an O vacancy near the interface of amorphous HfO2 on amorphous Al2O3, 3.1 Å into the amorphous Al2O3 from interface 2, at a site bonded to 3 Al / HSE06 hybrid DFT (remark: one site in one model; a metastable level; the defect moves or rebonds away from this site; not converged with the cell's size; a lower structure may be missing; this method missed its lab check; includes rebonding) / unrelaxed trap level (+1 → +2, initial-state geometry) above the valence band top of amorphous HfO2: 1.49 eV / mass-weighted distortion ΔQ (+2/+1): 8.8 amu^½ Å
oxygen vacancy near the a-HfO2/a-SiO2 interface, site in the amorphous HfO2 film, 2.7 Å off interface 1, CN = 3 (Hf) / HSE06 hybrid DFT (remark: one site in one model; includes a wider rearrangement of the stack; not converged with the cell's size; a lower structure may be missing; this method missed its lab check; includes rebonding) / unrelaxed trap level (+2 → +1, initial-state geometry) above the valence band top of amorphous HfO2: 5.41 eV / Franck-Condon relaxation energy in charge state +1 after the vertical transition from +2: 1.34 eV / unrelaxed trap level (+1 → +2, initial-state geometry) above the valence band top of amorphous HfO2: 2.59 eV / Franck-Condon relaxation energy in charge state +2 after the vertical transition from +1: 1.49 eV / mass-weighted distortion ΔQ (+2/+1): 8.2 amu^½ Å